DFT results

DFT-r2SCAN gives As_Ir at the unstable stacking fault along the 1/6[11-2] slip path on (111) in iridium (space group Fm-3m) (remark: not checked against measurements) a segregation energy at the site closest to the fault plane (negative = bound) of -0.422 eV and a Δγ per 1% of sites (dilute random solution estimate) of -26.2 mJ/m².
transition-state theory on RPBE//r2SCAN+rVV10 gives the etch step CH3Cl(g) → CH3 (on 1 N) + Cl (on 1 Ga) (CH3Cl breaking its C-Cl bond) on bare GaN(10-10) slab (0.99 nm² supercell) (remark: not checked against measurements) a log10 of the reaction rate per free site in s⁻¹ from the gas phase at 1 Torr and 250 °C of -11.2, a log10 of the reaction rate per free site in s⁻¹ from the gas phase at 1 Torr and 600 °C of -5.7, a log10 of the rate constant in s⁻¹ for reaction from the adsorbed state at 25 °C of -13.6 and a log10 of the rate constant in s⁻¹ for reaction from the adsorbed state at 250 °C of -2.7.
scalar-relativistic r2SCAN predicts that an isolated neutral Si–Y atom pair (lowest state found, referenced to the free atoms) (remark: not checked against measurements) has a two-body interaction energy at 0.5 Å separation of 1101.6 eV, a two-body interaction energy at 0.6 Å separation of 618.1 eV, a two-body interaction energy at 0.7 Å separation of 376.9 eV, a two-body interaction energy at 0.8 Å separation of 246.6 eV, a two-body interaction energy at 0.9 Å separation of 167.2 eV and a two-body interaction energy at 1 Å separation of 112.7 eV.
rev-vdW-DF2 gives CNH* dissociation into NH* and C* on W(110) (remark: not checked against measurements) a reaction energy for separately adsorbed reactants and products of -1.24 eV.
rev-vdW-DF2 predicts that the reaction Ta(N(CH3)2)4(NH2)* → Ta(N(CH3)2)4(NH)* + H* on N-terminated ε-TaN(10-11) (remark: this method missed its lab check) has a forward activation barrier from the adsorbed reactant of 0.64 eV.
DFT-r2SCAN predicts that the vacancy-mediated Cu self-diffusion jump in copper dialuminide (space group I4/mcm) (2.4 Å hop along (0, 0, -0.5) in fractional coordinates) (remark: not checked against measurements) has a saddle-point energy relative to the initial state of 0.85 eV.
r2SCAN ΔSCF on r2SCAN+rVV10 geometries gives an O atom (bonded to C and Ti; accepting an H bond from O; one of 3 alike) of intact adsorbed Ti(OMe)4 on amorphous Al2O3 surface at a coverage of 7.2 OH per nm² (θ = 0.90 nm⁻²) (remark: not checked against measurements; one small patch, and a learned potential made the glass; the surface is metastable, as it has a lower form) a core-level O 1s binding-energy shift (relative to O bonded to C and Ti in gaseous Ti(OMe)4) of 0.20 eV, an initial-state part of the O 1s shift (relative to O bonded to C and Ti in gaseous Ti(OMe)4) of 1.09 eV and a final-state (screening) part of the O 1s shift (relative to O bonded to C and Ti in gaseous Ti(OMe)4) of -0.89 eV.
transition-state theory on rev-vdW-DF2//r2SCAN+rVV10 predicts that the reaction O-H* + Hf(NO3)4 → O-Hf(NO3)3* + HNO3 at a full inhibitor layer of bis(dimethylamino)dimethylsilane (bound by SiMe2(NMe2)2 + H* → SiC4H12N* + C2H7N; 2.1 per nm²) on a-SiO2 with a surface OH coverage of 4.1 per nm² (surface cell area 1.45 nm², p = 10 Pa) (remark: not checked against measurements; from a constrained structure, not a true saddle; one patch of a glass that a learned potential made; the slab has a lower form; with estimated vibrations) has an Ea(from adsorbed state, 250 °C) in the Arrhenius rate law of 0.99 eV, a log10(k/s⁻¹) from the adsorbed state at 250 °C of 1.9 and a log10 of the probability of reaction per gas-surface collision at 250 °C of -12.5.
r2SCAN+rVV10 gives SiH2(NEt2)2 adsorbed on amorphous Si3N4 with 4.3 NH2 and 4.3 NH per nm² (non-dissociative adsorption, θ = 0.43 nm⁻²) (remark: not checked against measurements; one small patch, and a learned potential made the glass; the surface is metastable, as it has a lower form) an electronic adsorption energy ΔE_ads, exothermic negative of -0.90 eV.
r2SCAN+rVV10//rev-vdW-DF2 gives the reaction CH3O* → HCHO* + H* on Ni/Si-terminated NiSi(010) (axes b < a < c) (remark: not checked against measurements) a reaction energy for separately adsorbed reactants and products of -0.51 eV.
r2SCAN + T-matrix and Boltzmann transport gives a Si-on-Al substitution in wurtzite aluminum nitride (charge state +1, free-carrier scattering neglected, defect concentration 1 × 10²⁰ cm⁻³) (remark: this method missed its lab check on dopants that give free carriers; the defect's scattering is probably a little low) a lattice thermal conductivity perpendicular to the c axis at room temperature of 317 W/(m K) and a c-axis lattice thermal conductivity κL at room temperature of 289 W/(m K).
RPBE//rev-vdW-DF2 predicts that an adlayer of atomic H on Ru/Si-terminated CsCl-type RuSi(110) (0.97 nm² cell) (remark: not checked against measurements) has an average formation energy per adsorbate at a coverage of 1.0 nm⁻², relative to gas-phase H2 of -0.09 eV, an average formation energy per adsorbate at a coverage of 4.1 nm⁻², relative to gas-phase H2 of -0.15 eV, an average formation energy per adsorbate at a coverage of 6.2 nm⁻², relative to gas-phase H2 of -0.07 eV, an average formation energy per adsorbate at a coverage of 8.2 nm⁻², relative to gas-phase H2 of -0.05 eV, an average formation energy per adsorbate at a coverage of 10.3 nm⁻², relative to gas-phase H2 of -0.05 eV and an average formation energy per adsorbate at a coverage of 12.3 nm⁻², relative to gas-phase H2 of -0.04 eV.
rev-vdW-DF2 predicts that the reaction SiH3Cl* → SiH2Cl* + H* on Si-terminated CoSi2(111) precovered with 16.1 Si per nm² (1.12 nm² cell) (remark: this method missed its lab check on clean surfaces' barriers; DFT didn't follow the whole path) has a forward activation barrier from the adsorbed reactant of 0.58 eV, an activation barrier for the back reaction starting from separately adsorbed products of 1.44 eV and an apparent activation energy relative to the gas-phase reactant of 0.31 eV.
LAK on r2SCAN geometries gives a Ga atom (neighbours O at 1.85, 1.85 and 1.86 Å; H at 1.57 Å; nearest metal Ga at 3.06 Å; 1.57 Å from the defect) at an O vacancy holding one H (charge +1; as H on metal; the missing O was bonded to 4 Ga; nearest metals Ga at 1.8 Å, Ga at 2.1 Å, Ga at 2.2 Å, Ga at 2.3 Å and Ga at 3.4 Å) in amorphous form of Ga2O3 (remark: such values missed their lab check; a learned potential made the glass) a ⁷¹Ga quadrupolar coupling constant C_Q of 16.5 MHz and an electric-field-gradient (EFG) asymmetry η of 0.75.
DFT-r2SCAN gives interstitial O in non-crystalline In-Ga oxide of metal ratio In:Ga = 3:1 (site whose q = 0 optimized structure is a peroxide, cation distances 2.04 Å (Ga) and 2.14 Å (In) for one O, 2.16, 2.32 and 2.40 Å (all In) for the other, n-type limit with EF at the CBM, ½O2 reservoir) (remark: a learned potential made the glass; not checked against measurements, and a related check on crystals missed; one site in one model) a ΔEf (charge 0) of 0.83 eV and a ΔEf (charge -2) of 0.07 eV.
DFT-r2SCAN gives a Ga atom (bonded to 4 O; 3.02 Å from the defect) at interstitial H (charge -1; as a hydroxyl; nearest metals Ga at 2.4 Å, Zn at 2.4 Å, Ga at 2.7 Å, Ga at 2.9 Å and Ga at 2.9 Å) in amorphous gallium zinc oxide with an atomic Ga:Zn ratio of 2:1 (remark: not checked against measurements; a learned potential made the glass; metals trap two of the electrons, and in HSE06 such forms are almost never as stable as charge +1; includes a lasting rearrangement of the glass; without the cell's charged background, about 0.2 eV higher per unit of positive charge; with the core hole its sign may differ) a Ga 1s XPS binding energy shift (initial-state approximation) referenced to the mean of all Ga sites in the defect-free film of -0.10 eV and an initial-state chemical shift of the Ga 1s XPS binding energy from the same atom's defect-free value of -0.15 eV.